the gas-phase electron-impact dissociative ionization e + TaCl<sub>2</sub>Br → TaClBr⁺ + Cl + 2e was studied in ωB97M-V//ωB97X-D3(BJ) (remark: not checked against measurements; a ground state's spin is unsure), where its reaction threshold energy from thermochemistry at 0 K equals 12.45 eV. Within HSE06 hybrid DFT, an O atom (bonded to 2 Si at 1.64 to 1.65 Å with an angle of 127°; 6.1 Å into the amorphous SiO2 from the interface) in a stack of nitrided SiO2 on Si0.75Ge0.25(110) strained to Si (remark: one small model of the interface) is found to have an IAO atomic charge of oxygen in the electronic ground state of -0.92 e. Within HSE06 ΔSCF on r2SCAN+rVV10 geometries, a C atom (in C6H18HfN3; bonded to 3 H and N; one of 6 alike) of the adsorbed product of the step Hf(NMe2)4 → Hf(NMe2)3* + NMe2* on La<sub>2</sub>O<sub>3</sub>(0001) (hexagonal phase, clean surface) (surface coverage 0.83 nm⁻²) (remark: not checked against measurements; the product may have lower forms; a little less sure, as it converged slowly) is found to have a C 1s core-electron binding energy shift (ΔCEBE) relative to C coordinated by 3 H and one N in the free TDMAH molecule of -1.36 eV. Within unimolecular rate theory on CCSD(T)//PBE0-D3(BJ), gaseous IrCl(CO)3 (10 Pa in 100 Pa of N2) (remark: the same calculation in ωB97M-V missed its lab check on main-group rates) is found to have an upper-limit log10 k<sub>tot</sub> (k<sub>tot</sub> in s⁻¹), single-step unimolecular dissociation, all channels, 100 °C of -2.2, an upper-limit log10 k<sub>tot</sub> (k<sub>tot</sub> in s⁻¹), single-step unimolecular dissociation, all channels, 200 °C of 1.0, an upper-limit log10 k<sub>tot</sub> (k<sub>tot</sub> in s⁻¹), single-step unimolecular dissociation, all channels, 300 °C of 2.9, an upper-limit log10 k<sub>tot</sub> (k<sub>tot</sub> in s⁻¹), single-step unimolecular dissociation, all channels, 400 °C of 4.1 and a temperature at which the upper bound on the total single-step unimolecular decomposition rate constant reaches 0.01 s⁻¹ of 105 °C. a single Mo adatom at a close-packed step on Mo(110) with Ag in every other edge site was studied in transition-state theory on r2SCAN+rVV10 (remark: this method missed its lab check on barriers; the adatom is metastable, as it's lower once it enters or rearranges the surface; the slab's magnetism may be an artefact; the added element's arrangement is assumed), where its hop frequency per pathway on the terrace at 25 °C equals 11 s⁻¹, its hop frequency per pathway on the terrace at 100 °C equals 2000 s⁻¹, its hop frequency per pathway on the terrace at 250 °C equals 750000 s⁻¹ and its hop frequency per pathway on the terrace at 400 °C equals 2e+07 s⁻¹. A neutral Ga atom on Al's site in bare AlN(000-1)-2×2 surface with Al adatoms (1.00 nm² supercell) was studied in ωB97M-V//r2SCAN+rVV10 (remark: r2SCAN+rVV10 missed its lab check), where its E(layer 2) − E(layer 6) equals -0.11 eV and its segregation energy from layer 6 to layer 4, negative if favorable equals 0.00 eV. Within optB88-vdW//rev-vdW-DF2, H atom adsorbed on Ru(0001) at a CO precoverage of 5.9 nm⁻² (supercell area of 1.02 nm²) (remark: the same calculation in rev-vdW-DF2 missed its lab check on clean surfaces) is found to have a ΔE<sub>form</sub>, H<sub>2</sub>(g) reference of -0.49 eV and an adsorption energy difference from the bare surface (positive if weaker) of 0.06 eV. atomic N adsorbed on fluorinated bixbyite Y2O3(111), with 3.1 bridging F per nm² (coverage of 0.52 nm⁻²) was studied in ωB97M-V//r2SCAN+rVV10 (remark: not checked against measurements; a bond of the surface opens), where its electronic adsorption energy ΔE<sub>ads</sub>, exothermic negative equals -1.75 eV and its adsorption energy using one-half the total energy of free N<sub>2</sub> as the zero equals 3.26 eV. a free-standing α-Al<sub>2</sub>O<sub>3</sub>(0001) slab (corundum, R-3c) with 8 cation layers (ε<sub>∥</sub> = -2% (biaxial), both faces clean, (hkl) in the 4.8 × 4.8 × 13.0 Å setting) was studied in r2SCAN+rVV10 (remark: the same calculation in HSE06 missed its lab check; the k-mesh can miss a band edge), where its depth of the bulk valence band maximum below the average of the two surface vacuum levels equals 6.31 eV. the gas-phase dissociation PMe2⁺ → PMe⁺ + CH3 was studied in ωB97M-V//ωB97X-D3(BJ) (remark: not checked against measurements), where its dissociation energy D_0 equals 3.86 eV. A free-standing (111) slab, 1.15 nm thick, of Al (aluminium) [Fm-3m, No. 225] (5 atomic layers thick, top surface covered by an ordered nitrogen overlayer at 7.3 atoms nm⁻²) was studied in r2SCAN meta-GGA, where its density of states at the Fermi energy per conductor atom equals 0.415 states/(eV atom). Ir<sub>3</sub>HfB<sub>4</sub> [P6<sub>3</sub>/m, No. 176] (r2SCAN-optimized geometry) was studied in LAK + Boltzmann transport with a constant mean free path (remark: the same calculation in r2SCAN missed its lab check; so anisotropic that a polycrystal's value can lie far from the mean), where its apparent carrier conc. n<sub>Hall</sub> at 295 K (from magnitude of avg. R<sub>H</sub>) equals 1.40 ×10²² cm⁻³ and its μ<sub>Hall</sub>/ℓ (T = 295 K, MFP ℓ in nm) equals 2.18 cm²/(V s). Within HSE06 on r2SCAN geometries, an O atom (bonded to 2 In and 1 Zn; 2.84 Å from the defect) at an O vacancy holding two H (charge +2; as one H on metal and a hydroxyl; the missing O was bonded to 1 In, 1 Ga and 1 Zn; nearest metals Zn at 1.9 Å, In at 2.1 Å, Ga at 2.7 Å, Zn at 3.4 Å and Zn at 3.4 Å) in low-density amorphous InGaZnO<sub>4</sub> (5.53 g/cm³) (remark: such values missed their lab check; a learned potential made the glass; the sign means little, as η is near 1) is found to have an oxygen-17 quadrupolar coupling C_Q of 3.73 MHz. Within r2SCAN+rVV10, a (001)-oriented ferroelectric PbTiO<sub>3</sub> film (P4mm) sandwiched between short-circuited iridium-terminated IrAl(001) electrodes (16 cation planes thick, ending in TiO2 below and PbO above, CsCl-type IrAl strained to fit the film, abrupt single-domain model, polarized toward the top interface, planes counted from the interface that the polarization points away from) (remark: not checked against measurements; the electrode is strained by up to 8.3%) is found to have an average cation charge from Bader analysis in cation layer 1 of 2.23 e, an average cation charge from Bader analysis in cation layer 2 of 1.43 e, an average cation charge from Bader analysis in cation layer 3 of 2.28 e, an average cation charge from Bader analysis in cation layer 4 of 1.43 e, an average cation charge from Bader analysis in cation layer 5 of 2.29 e and an average cation charge from Bader analysis in cation layer 6 of 1.43 e. Within PBEsol ΔSCF on r2SCAN+rVV10 geometries, a surface O atom (bonded to H and Si, and to Hf of the adsorbate; level with the adsorbate-free surface's top heavy atom) beside the adsorbed product of the step Hf-O-H* + Hf(NMe2)4 → Hf-O-Hf(NMe2)3* + HNMe2 (earlier: HfCl4 binds at O-H and loses Cl as HCl, then H2O replaces the grafted group's Cl with OH, releasing HCl (three times)) on silanol-terminated SiO<sub>2</sub> (α-cristobalite, (101) face) with 4.9 single ≡Si–OH sites per nm² (surface coverage 0.61 nm⁻²) (remark: its lab check passed, but had no case like this; the product may have lower forms) is found to have an O 1s binding energy (referenced to the vacuum level of the adsorbate-free surface, calibrated to one measured line) of 539.33 eV and an O 1s relative binding energy (substrate line set to zero) of 1.39 eV. Within HSE06 (relaxed in HSE06), N-doped amorphous In-Zn-O (one N_O, In:Zn = 1:5) (O site, originally CN = 4 with r(Zn–O) = 1.98, 2.01 Å and r(In–O) = 2.16, 2.23 Å) (remark: a learned potential made the glass; not checked against measurements, and a related check on crystals missed; one site in one model) is found to have an energy of the oxygen vacancy filling reaction with half a molecule of N<sub>2</sub> (defect charge 0 unfilled and -1 filled, Fermi level at the conduction band minimum, negative if favoured) of 0.35 eV and an energy of the oxygen vacancy filling reaction with half a molecule of N<sub>2</sub> (defect charge +2 unfilled and -1 filled, Fermi level at the conduction band minimum, negative if favoured) of 0.22 eV. the gas-phase reaction ZrBr(OMe)3 → ZrBr(OMe)2 + OMe was studied in PBE0-D3(BJ) (remark: not checked against measurements), where its BDE at 298 K equals 454.0 kJ/mol and its reaction entropy at 298 K and 1 bar equals 175 J/(mol K). Within PBEsol on r2SCAN+rVV10 geometries, the Ruddlesden-Popper phase Sr<sub>2</sub>TiO<sub>4</sub> (epitaxial (001) film at -2% misfit strain, I4/mmm symmetry, axes referred to the undistorted Ruddlesden-Popper cell, a ≤ b) (remark: not checked against measurements) is found to have a mean Born dynamical charge of oxygen in the a direction of -3.02 e, an average Z*<sub>bb</sub>(O) of -3.02 e and a mean Z*<sub>cc</sub>(O) of -2.58 e. Within optB88-vdW//r2SCAN+rVV10, a full inhibitor layer of butanal (bound by butanal → C4H8O*) on Cu<sub>2</sub>O(100) with bridging OH at an areal density of 5.6/nm², standing in for copper's native oxide (supercell area 1.43 nm², surface density 5.6 molecules per nm²) (remark: r2SCAN+rVV10 missed its lab check on layers' densities and losses; sensitive to the site; this layer may not form) is found to have a mean ΔE<sub>r</sub> per molecule of -0.43 eV and a reaction energy of putting back the most weakly held molecule of 0.15 eV. Au(100) slab, initially bare, with Br surface coverage of 11.9 atoms per square nanometre (1.34 nm² supercell) was studied in r2SCAN+rVV10 (remark: a rebuilt layer, which a real surface needn't reach; this method missed its lab check on level shifts), where its work function equals 6.21 eV and its modification-induced work function change, ΔΦ equals 1.09 eV. The reaction O-H* + MoO2Cl2 → O-MoO2Cl* + HCl (first ligand exchange) on amorphous HfO<sub>2</sub> with a surface OH concentration of 6.7 per nm² (1.19 nm² supercell) was studied in r2SCAN+rVV10 (remark: one patch of a glass that a learned potential made), where its ZPE shift of the initial-state adsorption energy (before reaction) equals 0.05 eV. Within rev-vdW-DF2, O_Cl in free-standing monolayer BiOCl (remark: such values missed their lab check) is found to have a transition level ε(0/−1) measured from the VBM of 0.51 eV, a transition level ε(0/−1) measured down from the CBM of 2.24 eV and a (0/-1) charge transition level relative to the vacuum level of -7.15 eV. A Be dopant on a Si site in zinc-blende Ge<sub>0.5</sub>Si<sub>0.5</sub> (dopant-favourable growth limit, (Δμ_Be, Δμ_Si) = (0, 0) eV with respect to the elements) was studied in r2SCAN with HSE06 band edges (remark: not checked against measurements), where its ΔE<sub>f</sub>(q = -2) with the Fermi energy at the VBM equals 2.11 eV and its defect formation energy E^f for a mid-gap Fermi level equals 1.01 eV. Within PBEsol at r2SCAN's lattice, an interstitial H atom in c-boron nitride (charge +1, Cs symmetry, local vibrational mode: the 2nd highest of 2, a bend or wag of H across its bond to N) is found to have a ν<sub>harm</sub> of 1601 cm⁻¹. Within binary-encounter-Bethe (BEB) theory on Hartree-Fock orbitals with an ωB97M-V threshold, gaseous SiFCl (name: chlorofluorosilylene) (remark: not checked against measurements) is found to have a total electron-impact ionization cross section at 100 eV of 6.62 Å², a total electron-impact ionization cross section at 200 eV of 5.28 Å², a total electron-impact ionization cross section at 500 eV of 3.13 Å² and a total electron-impact ionization cross section at 1000 eV of 1.91 Å². Within PBEsol + Boltzmann transport with a constant relaxation time, Pt5SiSb [P4/mmm] (r2SCAN structure) (remark: the same calculation in r2SCAN missed its lab check on Hall coefficients for a constant mean free path) is found to have a weak-field ordinary Hall coefficient at 295 K with the magnetic field along the a axis of -3.09 ×10⁻¹⁰ m³/C, a low-field ordinary Hall coefficient R<sub>H</sub> at 295 K for B ∥ c of 3.11 ×10⁻¹⁰ m³/C and an ordinary ⟨R<sub>H</sub>⟩ (295 K, B → 0, orientation average) of -1.03 ×10⁻¹⁰ m³/C. Within r2SCAN+rVV10, Dy-doped zinc-blende AlN (8.33% of cations replaced) (zero stress, one Al<sub>44</sub>Dy<sub>4</sub>N<sub>48</sub> special quasirandom structure (SQS)) (remark: the same calculation in HSE06 missed its lab check; 4f levels left out) is found to have a calculated band gap (counting any defect levels) of 3.53 eV. polar o-ZrO<sub>2</sub> with 3.12% of the cations replaced by Ca and 1.56% of the O sites left vacant as compensation ((111) epitaxial film, biaxial strain of +2%, alloy modelled by one Zr<sub>31</sub>CaO<sub>63</sub> SQS, spatially uniform switching where the spacer layers turn polar and the polar layers turn into spacers) was studied in r2SCAN+rVV10 (remark: not checked against measurements), where its ferroelectric switching energy barrier equals 27.3 meV per formula unit, its energy of the switched state referenced to the as-built state, dopants staying on the same sites equals 11.5 meV per formula unit, its P<sub>s</sub> along c (ΔP/2) equals 43.9 μC cm⁻² and its out-of-plane component of the spontaneous polarization (P<sub>s</sub>) equals 25.0 μC cm⁻². Within ωB97M-V/SMD//B3LYP-D4, the aqueous TaO(OH)<sub>2</sub>-OTaO(OH)<sub>2</sub> + HF + H<sub>3</sub>O⁺ reaction (Ta–O cleavage, Ta<sub>2</sub>O<sub>5</sub> cluster model) (reactants plus 3 explicit H2O, preformed etchant complex conc. 1 M, incoming group attaches to the metal first) (remark: this method missed its lab check; includes the metal's uptake of water; the metal may hold too few waters; forms with a further bridge, which can be much lower, were left out) is found to have a relative electronic energy of the product complex (separated reactants set to zero) of -171.6 kJ/mol. Within CCSD(T)//PBE0-D3(BJ), the gas-phase reaction Cu(OEt) → CuH + MeCHO (remark: not checked against measurements) is found to have a molar enthalpy of reaction, Δ_rH_m, at 298 K of 56.7 kJ/mol. BCl3 adsorbed on bare W(110) (coverage 0.88 per nm², intact) was studied in RPA@PBEsol//r2SCAN+rVV10 (remark: not checked against measurements; the RPA's k-mesh may be too coarse; at best metastable, as a reacted form is lower in r2SCAN+rVV10), where its electronic adsorption energy ΔE<sub>ads</sub>, exothermic negative equals -1.86 eV. the gas-phase reaction Al(CH3CH(CH3)O)(CH3)2 + SiH(OSiH3)3 → Al(Si(OSiH3)3)(CH3CH(CH3)O)(CH3) + CH4 (second reactant: a molecular model of a hydride; surface modeled: silica) was studied in transition-state theory with Eckart tunneling on ωB97M-V//ωB97X-D3(BJ) (remark: not checked against measurements; another of the model's groups binds in the highest saddle, which may lie too low), where its log10 of the high-pressure-limit rate constant (cm³ molecule⁻¹ s⁻¹) at 100 °C equals -36.4, its log10 of the high-pressure-limit rate constant (cm³ molecule⁻¹ s⁻¹) at 200 °C equals -32.3, its log10 of the high-pressure-limit rate constant (cm³ molecule⁻¹ s⁻¹) at 300 °C equals -29.6 and its log10 of the high-pressure-limit rate constant (cm³ molecule⁻¹ s⁻¹) at 400 °C equals -27.6.